First-principles data

formula; symmetry; case; method; E_strained − E_unstrained [meV per atom]; uniaxial stress (+ tensile, − compressive) [GPa]
Al2PAs; P3m1; -0.8% uniaxial strain along [0001]; SevenNet-l3i5 (machine-learned potential); 0.520; -0.959